First-principles data

Formula & System & Method & Remark & Log10 of the net rate per site in s⁻¹, ignoring competing reactions (150 °C) & Log10 of the net rate per site in s⁻¹, ignoring competing reactions (250 °C) & Log10 of the net rate per site in s⁻¹, ignoring competing reactions (350 °C) \\
\hline
amorphous SiO2 film surface with an areal OH density of 4.1/nm² & reaction O-H* + HfCp(NMe2)3 → O-Hf(C5H5)(NMe2)2* + HNMe2 (HfCp(NMe2)3 = (cyclopentadienyl)tris(dimethylamido)hafnium) at a full inhibitor layer of HCOOH (bound by HCOOH + OH* → CHO2* + H2O; 4.1 per nm²), less one molecule per cell,, 1.45 nm² cell, gas at 10 Pa & transition-state theory on ωB97M-V//r2SCAN+rVV10 & not checked against measurements; from a constrained structure, not a true saddle; one patch of a glass that a learned potential made; other bonds change too; the slab has a lower form; with estimated vibrations & 4.1 & 4.1 & 4.0 \\